Simulation summary

crystal	space group	case	method	result
Mg$_{2}$Ge$_{2}$As$_{3}$P	C2	-	r2SCAN	static dielectric constant 11.7
Zr$_{2}$HfMg$_{2}$	I4/mmm	-	r2SCAN	formation energy -0.02 eV/atom
Y$_{3}$LaSe$_{4}$	R$\bar{3}$m	-	r2SCAN+rVV10	formation energy -2.10 eV/atom
Rb4HfS4	I-42m	(101) surface	r2SCAN+rVV10	surface energy 0.14 J/m2